Relaxed structures from a DFT study of an Al vacancy near the interface of Al2O3 on Al0.25Ga0.75N(0001)

They can include metastable forms and reference structures, such as a clean host or a free molecule. Learned potentials proposed many of the starting structures, and made any amorphous part.

A periodic cell (Al70Ga56H4N75O79, charge -2, net moment 1 μB), relaxed in r2SCAN:
284
Lattice="11.4785 0 0 -0.4415 11.47 0 -0.3357 -0.4538 23.5157" pbc="T T T"
N 3.494 0.886 0.002
N 5.579 3.183 0.013
N 8.724 2.399 0.147
N 2.532 4.005 0.113
N 10.954 4.797 0.123
N 7.848 5.498 0.06
N 0.805 10.094 0.053
N 0.351 1.684 0.18
N 4.714 6.291 0.202
N 6.925 8.593 0.178
N 3.953 9.329 0.248
N 6.544 0.164 0.293
N 1.738 7.084 0.269
N 10.046 7.847 0.323
N 9.118 10.921 0.326
Al 5.181 1.456 0.725
Ga 2.177 2.179 0.724
Ga 7.35 3.722 0.701
Ga 10.479 3.003 0.765
Ga 4.322 4.463 0.783
Ga 1.229 5.261 0.824
Ga 9.574 6.007 0.827
Ga 6.54 6.768 0.796
Ga 2.57 10.625 0.788
Ga 10.964 11.34 0.824
Al 8.285 0.717 0.889
Al 3.487 7.577 0.861
Ga 0.363 8.36 0.872
Ga 8.671 9.094 0.916
Al 5.668 9.84 0.869
N 5.188 1.395 2.638
N 2.139 2.176 2.667
N 10.512 2.974 2.707
N 7.396 3.73 2.684
N 4.316 4.483 2.728
N 6.521 6.802 2.741
N 3.393 7.551 2.725
N 5.675 9.9 2.732
N 2.561 10.676 2.72
N 10.955 11.376 2.746
N 8.245 0.686 2.758
N 1.239 5.304 2.763
N 9.611 6.019 2.768
N 0.403 8.31 2.791
N 8.731 9.092 2.822
Al 6.5 0.183 3.343
Ga 5.632 3.178 3.342
Al 3.446 0.945 3.367
Ga 0.371 1.694 3.361
Ga 8.732 2.475 3.362
Ga 2.547 3.962 3.364
Ga 10.951 4.749 3.39
Ga 7.829 5.506 3.369
Ga 4.742 6.287 3.375
Al 1.687 7.053 3.388
Ga 10.086 7.818 3.406
Ga 6.948 8.592 3.429
Ga 3.865 9.378 3.417
Ga 9.177 10.895 3.414
Ga 0.845 10.133 3.478
N 6.522 0.179 5.24
N 3.453 1.129 5.166
N 0.303 1.732 5.314
N 8.787 2.48 5.32
N 5.682 3.217 5.29
N 2.521 4.013 5.309
N 10.922 4.705 5.349
N 7.816 5.541 5.319
N 4.806 6.266 5.322
N 1.662 7.038 5.282
N 10.031 7.812 5.348
N 3.991 9.244 5.269
N 0.651 10.085 5.334
N 7.033 8.547 5.37
N 9.141 10.854 5.359
Ga 8.265 0.68 5.92
Ga 5.134 1.404 5.877
Ga 2.119 2.166 5.915
Al 10.509 2.955 5.945
Ga 7.419 3.735 5.916
Ga 4.32 4.474 5.877
Ga 1.221 5.273 5.947
Ga 9.603 6.024 5.919
Al 6.527 6.805 5.901
Ga 3.439 7.594 5.902
Ga 0.364 8.351 5.936
Al 8.755 9.085 5.927
Ga 5.619 9.859 5.9
Ga -0.075 -0.086 5.955
N 4.271 4.477 7.836
N 6.536 6.799 7.802
N 8.762 9.094 7.837
N -0.077 -0.044 7.935
N 8.278 0.708 7.893
N 5.165 1.439 7.856
N 2.047 2.233 7.927
N 10.496 2.903 7.867
N 7.443 3.696 7.882
N 1.247 5.225 7.94
N 9.615 6.002 7.872
N 3.435 7.595 7.878
N 0.341 8.297 7.904
N 5.603 9.868 7.872
N 2.552 10.588 8.103
Ga 5.63 3.222 8.424
Ga 4.758 6.28 8.398
Ga 6.97 8.612 8.425
Al 3.883 9.341 8.438
Ga 6.495 0.184 8.489
Ga 3.394 0.942 8.467
Al 0.332 1.686 8.531
Al 8.749 2.444 8.46
Al 2.569 3.964 8.464
Ga 10.908 4.715 8.498
Ga 7.839 5.517 8.461
Ga 1.682 7.052 8.501
Ga 10.058 7.783 8.499
Ga 0.764 10.084 8.514
Ga 9.185 10.888 8.49
N 4.771 6.268 10.333
N 8.778 2.462 10.353
N 5.607 3.265 10.379
N 2.654 3.978 10.391
N 7.813 5.53 10.421
N 6.944 8.687 10.376
N 3.868 9.397 10.372
N 6.462 0.198 10.469
N 3.371 0.895 10.484
N 0.302 1.679 10.5
N 10.875 4.691 10.484
N 1.693 7.023 10.495
N 10.059 7.75 10.461
N 0.833 10.036 10.518
N 9.207 10.88 10.453
Ga 7.405 3.709 10.908
Ga 1.236 5.194 10.88
Ga 6.504 6.859 10.946
Ga 5.124 1.506 11.013
Ga 2.088 2.224 11.046
Al 10.46 2.925 11.039
Al 4.385 4.555 10.974
Ga 3.498 7.587 10.962
Ga 8.748 9.101 10.989
Al 5.6 9.899 10.977
Ga 8.276 0.679 11.059
Ga 0.338 8.251 11.136
Al 2.553 10.594 11.079
Ga -0.065 -0.186 11.176
Ga 9.54 6.001 11.164
H 8.309 0.707 12.596
O 4.738 4.754 12.746
O 1.161 4.98 12.721
O 6.597 7.323 12.725
O 5.349 9.89 12.727
O 7.344 3.371 12.755
O 3.873 7.468 12.777
O 9.064 8.958 12.824
O 4.748 2.015 12.855
O 10.414 2.967 12.874
O 2.596 10.784 12.9
O 1.879 2.415 12.987
O 9.006 6.102 13.011
O -0.253 10.728 12.998
O 0.23 7.874 13.057
Al 8.156 7.638 13.545
Al 5.697 3.385 13.617
Al 8.769 2.845 13.74
Al 0.529 3.543 13.656
Al 5.321 8.276 13.685
Al 3.986 6.021 13.796
Al 0.834 6.367 13.775
Al 4.176 10.72 13.816
Al 10.573 9.19 13.934
Al 3.33 2.163 13.978
Al 1.147 11.157 14.174
O 8.69 1.278 14.627
O -0.366 5.363 14.605
O 2.403 6.165 14.652
O 5.545 0.385 14.816
O 4.144 3.539 14.844
Al 9.333 5.7 14.793
O 6.964 8.549 14.752
O 5.1 6.758 14.918
O 4.243 9.294 14.86
O 3.097 0.698 15.001
O 0.442 0.806 15.048
O 9.593 7.599 14.991
O 6.681 2.905 15.089
O 9.028 3.945 15.052
O 0.762 9.66 15.125
O 9.479 10.188 15.118
Al 10.173 0.441 15.247
Al 7.043 1.08 15.432
O 0.861 3.354 15.394
O 7.521 5.84 15.528
Al 8.006 9.533 15.838
Al 6.508 7.225 16.006
Al 7.499 4.128 16.182
Al -0.114 4.737 16.326
Al 4.507 0.752 16.352
Al 2.354 6.347 16.42
O 7.266 11 16.405
Al 0.558 1.923 16.545
Al 4.356 3.862 16.586
Al 4.03 9.025 16.552
O 2.513 8.097 16.728
O 10.312 1.272 16.773
O 9.746 5.691 16.817
Al 0.993 9.121 16.772
O 0.743 6.13 16.89
Al 9.648 7.473 16.907
O 6.152 1.331 17.036
O 7.985 8.163 16.98
O 3.821 2.268 17.139
O 5.936 4.415 17.235
O 5.312 7.943 17.216
O 3.274 5.115 17.282
O 10.81 8.779 17.295
O 3.954 10.656 17.29
O -0.206 3.4 17.539
O 8.493 3.695 17.662
Al 7.166 0.282 17.929
Al 9.617 2.379 17.945
O 1.504 1.308 17.975
O 1.572 9.807 18.359
O 8.49 1.104 18.643
Al 9.081 5.246 18.552
Al 3.294 2.242 18.831
O 9.725 7.128 18.858
Al 5.069 7.581 18.942
Al 10.274 9.198 18.979
Al 1.522 -0.083 19.096
Al 5.896 4.547 19.065
O 5.901 10.702 19.085
O 2.106 3.591 19.191
Al 2.93 5.219 19.242
O 3.742 8.728 19.244
O 8.676 10.019 19.183
Al 4.082 10.568 19.215
O -0.634 10.916 19.18
Al 0.277 3.37 19.33
O 4.651 5.918 19.287
O 1.694 6.56 19.357
O 3.403 0.525 19.453
O 10.562 2.059 19.475
O 4.794 3.192 19.529
O 10.652 4.851 19.46
Al 1.948 8.365 19.525
Al 9.846 0.387 19.561
O 7.537 5.125 19.568
Al -0.18 6.572 19.686
Al 7.11 9.598 19.718
O 6.5 8.005 19.795
O 0.125 8.421 19.943
O 1.584 -0.344 21.007
O 6.72 2.004 21.199
O 0.547 3.541 21.206
O 3.05 5.034 21.163
O 3.979 10.525 21.176
O 9.286 0.521 21.281
O 2.052 8.591 21.337
O 3.394 2.203 21.404
Al 5.231 2.853 21.444
O 5.795 4.686 21.402
O 10.81 6.279 21.446
O 8.941 3.767 21.464
Al 7.594 5.048 21.527
O 7.237 9.672 21.484
Al 3.178 0.374 21.563
O 8.021 6.845 21.593
O 4.819 7.557 21.579
O 10.016 9.195 21.597
Al 0.478 9.521 21.639
Al 10.595 4.462 21.745
Al 8.332 2.037 21.776
Al 2.237 3.558 21.762
Al 6.624 7.99 21.764
Al 4.466 5.812 21.863
Al 3.67 8.922 21.915
Al 9.63 7.458 22.02
Al 8.746 10.392 22.034
H -0.001 1.203 22.675
H 6.244 -0.312 22.785
H 1.364 6.649 22.765

A periodic cell (Al70Ga56H4N75O79, charge -2, net moment 1 μB), relaxed in r2SCAN:
284
Lattice="11.4785 0 0 -0.4415 11.47 0 -0.3357 -0.4538 23.5157" pbc="T T T"
N 5.571 3.187 0.011
N 0.793 10.095 0.041
N 8.716 2.401 0.143
N 2.524 4.008 0.108
N 10.945 4.8 0.115
N 7.839 5.5 0.058
N 0.342 1.689 0.166
N 4.708 6.292 0.196
N 6.918 8.595 0.174
N 3.945 9.332 0.244
N 6.536 0.167 0.287
N 1.73 7.082 0.256
N 10.034 7.848 0.314
N 9.105 10.923 0.317
Al 5.173 1.46 0.715
Ga 2.166 2.184 0.713
Ga 7.343 3.724 0.696
Ga 10.47 3.007 0.758
Ga 4.314 4.464 0.776
Ga 1.218 5.259 0.816
Ga 9.566 6.008 0.82
Ga 6.533 6.769 0.789
Al 3.477 7.574 0.841
Ga 2.555 10.631 0.762
Ga 10.951 11.347 0.805
Al 8.278 0.721 0.883
Ga 0.352 8.357 0.853
Ga 8.665 9.097 0.909
Al 5.663 9.844 0.853
N 5.183 1.4 2.629
N 2.131 2.179 2.657
N 10.504 2.976 2.7
N 7.387 3.733 2.681
N 4.306 4.489 2.724
N 6.511 6.807 2.737
N 3.384 7.557 2.714
N 5.661 9.903 2.726
N 2.543 10.681 2.702
N 10.94 11.384 2.724
N 8.236 0.688 2.753
N 1.232 5.305 2.756
N 9.601 6.02 2.763
N 0.39 8.301 2.769
N 8.72 9.097 2.816
Al 6.492 0.193 3.34
Al 3.44 0.955 3.349
Ga 5.624 3.184 3.339
Ga 3.844 9.389 3.32
Ga 0.364 1.695 3.358
Ga 8.726 2.479 3.359
Ga 2.537 3.962 3.363
Ga 10.942 4.751 3.386
Ga 7.821 5.508 3.367
Ga 4.734 6.289 3.364
Al 1.671 7.052 3.379
Ga 10.076 7.819 3.401
Ga 6.943 8.594 3.417
Ga 0.809 10.126 3.448
Ga 9.172 10.9 3.412
N 3.463 1.132 5.146
N 6.515 0.193 5.237
N 4.031 9.197 5.208
N 0.304 1.729 5.307
N 8.78 2.486 5.315
N 5.672 3.237 5.285
N 2.518 4.009 5.305
N 10.913 4.706 5.343
N 7.801 5.551 5.316
N 4.786 6.304 5.316
N 1.645 7.037 5.274
N 10.007 7.812 5.341
N 0.649 10.069 5.287
N 6.996 8.565 5.363
N 9.139 10.857 5.354
Ga 8.271 0.689 5.926
Ga 5.128 1.423 5.893
Ga 2.12 2.152 5.927
Al 10.508 2.952 5.945
Ga 7.414 3.742 5.921
Ga 4.308 4.485 5.883
Ga 9.593 6.026 5.923
Al 6.518 6.813 5.91
Ga 3.39 7.56 5.943
Ga 0.344 8.363 5.937
Al 8.744 9.094 5.929
Ga 5.648 9.902 5.94
Ga -0.053 -0.099 5.954
Ga 1.209 5.265 5.953
N 4.268 4.491 7.835
N 6.53 6.807 7.803
N 8.753 9.097 7.833
N -0.07 -0.047 7.925
N 8.277 0.71 7.893
N 5.165 1.45 7.858
N 2.053 2.233 7.925
N 10.495 2.905 7.863
N 7.441 3.703 7.881
N 1.246 5.229 7.938
N 9.612 6.008 7.872
N 3.43 7.612 7.886
N 0.338 8.306 7.898
N 5.591 9.874 7.879
N 2.574 10.589 8.048
Ga 5.624 3.226 8.432
Ga 4.752 6.293 8.412
Ga 6.963 8.62 8.439
Ga 6.489 0.197 8.502
Ga 3.384 0.883 8.465
Al 0.339 1.682 8.528
Al 8.748 2.448 8.461
Al 2.567 3.96 8.468
Ga 10.906 4.717 8.5
Ga 7.837 5.523 8.466
Ga 1.67 7.062 8.511
Ga 10.062 7.795 8.501
Al 3.839 9.39 8.483
Ga 0.839 10.105 8.497
Ga 9.199 10.891 8.489
N 4.77 6.271 10.339
N 8.778 2.467 10.352
N 5.608 3.27 10.383
N 2.652 3.985 10.393
N 7.812 5.534 10.422
N 6.948 8.688 10.382
N 3.886 9.382 10.411
N 6.462 0.199 10.478
N 3.375 0.911 10.505
N 0.303 1.683 10.496
N 10.874 4.693 10.483
N 1.692 7.026 10.5
N 10.059 7.752 10.46
N 0.828 10.034 10.528
N 9.208 10.884 10.45
Ga 7.405 3.712 10.911
Ga 1.234 5.198 10.884
Ga 5.118 1.511 11.021
Ga 2.092 2.224 11.047
Al 10.462 2.926 11.037
Al 4.383 4.557 10.978
Ga 6.503 6.861 10.953
Ga 3.498 7.589 10.982
Ga 8.753 9.106 10.99
Al 5.604 9.896 10.997
Ga 8.278 0.682 11.058
Ga 0.339 8.264 11.138
Al 2.555 10.599 11.058
Ga -0.058 -0.188 11.171
Ga 9.54 6.006 11.164
H 8.321 0.721 12.595
O 4.74 4.758 12.749
O 1.151 4.985 12.726
O 6.595 7.321 12.732
O 5.368 9.888 12.748
O 7.348 3.379 12.759
O 3.869 7.456 12.796
O 9.06 8.963 12.826
O 4.757 2.025 12.867
O 10.415 2.969 12.875
O 2.598 10.789 12.902
O 1.88 2.423 12.993
O 9.004 6.105 13.011
O -0.263 10.742 13.007
O 0.224 7.881 13.064
Al 8.155 7.642 13.547
Al 5.701 3.394 13.618
Al 8.773 2.845 13.739
Al 0.532 3.539 13.655
Al 5.317 8.268 13.693
Al 3.98 6.01 13.811
Al 0.827 6.373 13.778
Al 4.176 10.712 13.812
Al 10.573 9.204 13.929
Al 3.333 2.17 13.978
Al 1.148 11.165 14.169
O 8.686 1.281 14.631
O -0.372 5.381 14.618
O 2.392 6.163 14.663
O 5.537 0.381 14.818
O 4.136 3.558 14.846
Al 9.326 5.702 14.791
O 6.959 8.546 14.759
O 5.095 6.751 14.93
O 4.234 9.289 14.863
O 3.088 0.715 15.01
O 9.576 7.599 14.996
O 0.439 0.812 15.051
O 6.673 2.908 15.093
O 9.027 3.946 15.054
O 0.762 9.67 15.128
O 9.476 10.189 15.123
Al 10.171 0.442 15.246
Al 7.035 1.08 15.429
O 0.849 3.361 15.398
O 7.517 5.838 15.534
Al 8.001 9.533 15.839
Al 6.503 7.223 16.011
Al 7.495 4.128 16.183
Al 4.497 0.753 16.348
Al -0.125 4.739 16.328
Al 2.342 6.346 16.429
O 7.259 10.999 16.404
Al 0.553 1.926 16.544
Al 4.351 3.868 16.587
Al 4.021 9.024 16.552
O 2.503 8.096 16.737
O 10.309 1.269 16.777
O 9.737 5.692 16.828
Al 0.988 9.128 16.772
O 0.737 6.119 16.917
Al 9.639 7.475 16.905
O 6.142 1.332 17.035
O 7.978 8.167 16.989
O 3.816 2.274 17.139
O 5.93 4.419 17.238
O 5.304 7.945 17.219
O 3.27 5.119 17.292
O 10.807 8.776 17.296
O 3.943 10.657 17.291
O -0.217 3.401 17.543
O 8.485 3.694 17.666
Al 7.158 0.283 17.925
Al 9.611 2.378 17.943
O 1.499 1.317 17.982
O 1.568 9.813 18.361
O 8.481 1.104 18.642
Al 9.074 5.245 18.553
Al 3.283 2.244 18.826
O 9.72 7.134 18.867
Al 5.061 7.581 18.941
Al 10.265 9.195 18.978
Al 1.512 -0.08 19.095
Al 5.889 4.548 19.063
O 5.894 10.702 19.082
O 2.099 3.593 19.196
Al 2.923 5.221 19.24
O 3.737 8.73 19.249
O 8.669 10.02 19.185
Al 4.075 10.57 19.209
O -0.642 10.914 19.179
Al 0.27 3.367 19.328
O 4.645 5.919 19.297
O 1.69 6.564 19.364
O 3.397 0.529 19.457
O 10.553 2.058 19.477
O 4.787 3.194 19.53
O 10.642 4.849 19.472
Al 1.943 8.368 19.522
Al 9.838 0.386 19.557
O 7.53 5.126 19.569
Al -0.183 6.573 19.683
Al 7.101 9.596 19.711
O 6.493 8.004 19.794
O 0.121 8.426 19.945
O 1.576 -0.34 21.005
O 6.71 2.001 21.2
O 0.538 3.536 21.206
O 3.042 5.036 21.163
O 3.975 10.529 21.175
O 9.277 0.522 21.278
O 2.046 8.595 21.335
O 3.388 2.206 21.405
Al 5.222 2.854 21.436
O 5.789 4.685 21.404
O 10.807 6.284 21.445
O 8.931 3.767 21.463
Al 7.586 5.048 21.522
O 7.224 9.674 21.48
Al 3.173 0.378 21.551
O 8.012 6.844 21.591
O 4.813 7.559 21.581
O 10.005 9.195 21.591
Al 0.468 9.521 21.626
Al 10.586 4.465 21.73
Al 8.324 2.037 21.771
Al 2.229 3.559 21.755
Al 6.617 7.99 21.756
Al 4.461 5.812 21.854
Al 3.664 8.925 21.906
Al 9.621 7.459 22.01
Al 8.734 10.392 22.024
H -0.009 1.215 22.661
H 6.239 -0.308 22.778
H 1.357 6.641 22.752
N 3.151 0.436 23.509

A periodic cell (Al70Ga56H4N75O79, charge -2, net moment 1 μB), relaxed in r2SCAN:
284
Lattice="11.4785 0 0 -0.4415 11.47 0 -0.3357 -0.4538 23.5157" pbc="T T T"
N 5.579 3.186 0.014
N 8.724 2.401 0.148
N 2.531 4.007 0.112
N 10.952 4.798 0.121
N 7.847 5.499 0.063
N 0.804 10.094 0.051
N 0.349 1.686 0.176
N 4.716 6.29 0.197
N 6.927 8.593 0.175
N 3.955 9.329 0.242
N 6.545 0.168 0.287
N 1.737 7.082 0.261
N 10.044 7.848 0.322
N 9.115 10.922 0.325
Al 5.182 1.459 0.72
Ga 2.176 2.183 0.717
Ga 7.349 3.724 0.702
Ga 10.477 3.007 0.763
Ga 4.322 4.465 0.781
Ga 1.227 5.259 0.821
Ga 9.573 6.006 0.825
Ga 6.539 6.769 0.795
Al 3.487 7.574 0.848
Ga 2.575 10.627 0.767
Ga 10.96 11.345 0.809
Al 8.284 0.721 0.887
Ga 0.362 8.355 0.856
Ga 8.668 9.094 0.914
Al 5.672 9.842 0.858
N 5.19 1.397 2.633
N 2.137 2.179 2.66
N 10.512 2.976 2.707
N 7.395 3.732 2.686
N 4.316 4.484 2.726
N 6.52 6.806 2.74
N 3.39 7.545 2.71
N 5.681 9.904 2.72
N 2.568 10.677 2.706
N 10.955 11.378 2.74
N 8.247 0.688 2.759
N 1.237 5.306 2.761
N 9.611 6.022 2.769
N 0.402 8.311 2.784
N 8.73 9.095 2.822
Al 6.498 0.184 3.344
Ga 5.631 3.179 3.346
Al 3.449 0.954 3.355
Ga 0.374 1.702 3.361
Ga 8.732 2.479 3.365
Ga 2.549 3.964 3.366
Ga 10.952 4.752 3.392
Ga 7.826 5.509 3.372
Ga 4.741 6.288 3.376
Al 1.691 7.05 3.384
Ga 10.081 7.819 3.4
Ga 6.943 8.595 3.432
Ga 3.878 9.365 3.391
Ga 0.852 10.134 3.39
Ga 9.173 10.898 3.407
N 6.523 0.178 5.238
N 3.445 1.135 5.15
N 3.978 9.236 5.231
N 0.307 1.741 5.314
N 8.788 2.481 5.321
N 5.678 3.216 5.291
N 2.523 4.015 5.308
N 10.923 4.713 5.35
N 7.819 5.549 5.32
N 4.806 6.269 5.322
N 1.664 7.039 5.279
N 10.042 7.832 5.346
N 0.578 10.066 5.275
N 7.026 8.556 5.371
N 9.165 10.852 5.356
Ga 8.261 0.683 5.929
Ga 5.124 1.399 5.89
Ga 2.128 2.173 5.935
Ga 7.415 3.737 5.923
Ga 4.322 4.479 5.886
Ga 9.603 6.029 5.927
Al 6.524 6.811 5.908
Ga 3.444 7.603 5.915
Al 8.745 9.09 5.939
Ga 5.588 9.865 5.911
Ga 11.382 -0.035 5.995
Al 10.507 2.965 5.953
Ga 1.226 5.27 5.958
Ga 0.367 8.303 5.973
N 4.269 4.486 7.841
N 6.532 6.805 7.804
N 8.755 9.1 7.842
N -0.079 -0.04 7.942
N 8.275 0.709 7.895
N 5.157 1.442 7.858
N 2.047 2.239 7.932
N 10.494 2.908 7.869
N 7.44 3.701 7.884
N 1.247 5.231 7.944
N 9.614 6.012 7.875
N 3.431 7.609 7.883
N 0.34 8.308 7.912
N 5.584 9.872 7.875
N 2.537 10.594 8.044
Ga 5.621 3.22 8.431
Ga 4.751 6.294 8.407
Ga 6.953 8.623 8.432
Ga 6.481 0.186 8.494
Ga 3.374 0.883 8.466
Al 0.337 1.693 8.544
Al 8.745 2.447 8.464
Al 2.57 3.963 8.475
Ga 10.908 4.721 8.505
Ga 7.834 5.523 8.466
Ga 1.686 7.06 8.516
Ga 10.056 7.794 8.513
Al 3.826 9.393 8.455
Ga 0.822 10.106 8.537
Ga 9.185 10.89 8.505
N 4.77 6.271 10.339
N 8.777 2.467 10.356
N 5.607 3.269 10.384
N 2.651 3.986 10.399
N 7.812 5.534 10.424
N 6.944 8.69 10.381
N 3.875 9.389 10.398
N 6.459 0.2 10.474
N 3.37 0.911 10.507
N 0.301 1.684 10.507
N 10.873 4.695 10.488
N 1.69 7.027 10.505
N 10.057 7.753 10.468
N 0.817 10.035 10.546
N 9.204 10.886 10.461
Ga 7.403 3.713 10.913
Ga 1.234 5.2 10.889
Ga 5.117 1.51 11.02
Al 10.458 2.928 11.044
Al 4.384 4.559 10.979
Ga 6.501 6.863 10.951
Ga 3.5 7.595 10.976
Ga 8.746 9.106 10.996
Al 5.596 9.897 10.988
Ga 8.268 0.684 11.063
Ga 2.092 2.226 11.053
Al 2.552 10.6 11.064
Ga -0.067 -0.185 11.19
Ga 9.537 6.005 11.169
Ga 0.336 8.26 11.15
H 8.306 0.721 12.601
O 1.151 4.985 12.731
O 6.596 7.323 12.732
O 5.362 9.889 12.741
O 7.349 3.382 12.761
O 4.739 4.757 12.752
O 3.87 7.46 12.793
O 9.061 8.964 12.832
O 4.758 2.023 12.869
O 10.415 2.97 12.881
O 2.595 10.789 12.906
O 1.882 2.422 12.999
O 9.005 6.106 13.016
O -0.267 10.744 13.019
O 0.224 7.88 13.071
Al 5.701 3.393 13.62
Al 8.154 7.642 13.55
Al 8.771 2.848 13.746
Al 0.533 3.538 13.66
Al 5.318 8.272 13.69
Al 3.982 6.015 13.809
Al 0.83 6.372 13.784
Al 4.177 10.715 13.813
Al 10.571 9.201 13.939
Al 3.336 2.168 13.982
Al 1.151 11.164 14.177
O 8.691 1.281 14.634
O -0.37 5.382 14.624
O 2.396 6.163 14.665
O 5.542 0.381 14.821
Al 9.328 5.704 14.796
O 6.961 8.547 14.761
O 4.142 3.552 14.85
O 5.097 6.753 14.93
O 4.238 9.291 14.864
O 3.093 0.711 15.013
O 9.581 7.601 15.001
O 0.445 0.812 15.059
O 6.681 2.907 15.094
O 9.031 3.948 15.06
O 0.765 9.668 15.133
O 9.478 10.189 15.131
Al 10.176 0.443 15.251
Al 7.039 1.08 15.432
O 0.851 3.361 15.402
O 7.52 5.839 15.537
Al 8.002 9.533 15.843
Al 6.504 7.224 16.012
Al 7.499 4.128 16.187
Al -0.121 4.74 16.333
Al 4.502 0.753 16.352
Al 2.347 6.345 16.431
O 7.261 11 16.409
Al 0.556 1.927 16.55
Al 4.355 3.865 16.59
Al 4.025 9.024 16.553
O 2.508 8.096 16.74
O 10.312 1.27 16.782
O 9.741 5.694 16.833
Al 0.993 9.126 16.777
O 0.743 6.12 16.92
Al 9.643 7.476 16.911
O 6.147 1.333 17.038
O 7.98 8.168 16.992
O 3.82 2.272 17.143
O 5.935 4.417 17.241
O 5.308 7.945 17.221
O 3.275 5.118 17.294
O 10.812 8.776 17.301
O 3.949 10.657 17.294
O -0.213 3.402 17.548
O 8.49 3.694 17.67
Al 7.162 0.284 17.93
Al 9.614 2.378 17.949
O 1.502 1.317 17.988
O 1.573 9.812 18.365
O 8.486 1.104 18.648
Al 9.079 5.245 18.558
Al 3.287 2.243 18.831
O 9.726 7.136 18.872
Al 5.068 7.581 18.944
Al 10.271 9.195 18.983
Al 1.518 -0.081 19.1
Al 5.895 4.547 19.067
O 5.899 10.702 19.086
O 2.104 3.593 19.199
Al 2.928 5.221 19.244
O 8.676 10.02 19.19
Al 4.081 10.57 19.213
O -0.635 10.914 19.184
Al 0.275 3.367 19.333
O 4.651 5.919 19.298
O 3.743 8.73 19.253
O 1.695 6.564 19.368
O 3.402 0.528 19.46
O 10.558 2.058 19.482
O 4.793 3.192 19.534
O 10.648 4.85 19.475
Al 1.948 8.368 19.526
Al 9.843 0.385 19.561
O 7.536 5.126 19.573
Al -0.178 6.573 19.688
Al 7.108 9.597 19.716
O 6.501 8.004 19.796
O 0.127 8.427 19.951
O 1.582 -0.341 21.011
O 6.718 2.001 21.203
O 0.545 3.536 21.211
O 3.048 5.036 21.166
O 3.982 10.529 21.177
O 9.285 0.521 21.284
O 2.053 8.595 21.339
O 3.394 2.205 21.408
Al 5.229 2.853 21.441
O 5.796 4.684 21.405
O 8.938 3.767 21.467
Al 7.593 5.048 21.526
O 10.814 6.283 21.451
O 7.232 9.673 21.484
Al 3.18 0.377 21.555
O 8.021 6.843 21.595
O 4.821 7.557 21.581
O 10.013 9.195 21.601
Al 0.476 9.521 21.632
Al 10.593 4.464 21.737
Al 8.331 2.037 21.775
Al 2.236 3.559 21.759
Al 6.625 7.989 21.759
Al 4.468 5.812 21.857
Al 3.673 8.923 21.907
Al 9.629 7.458 22.017
Al 8.741 10.392 22.031
H -0.005 1.21 22.671
H 6.247 -0.304 22.779
H 1.359 6.643 22.757
N 3.159 0.436 23.513
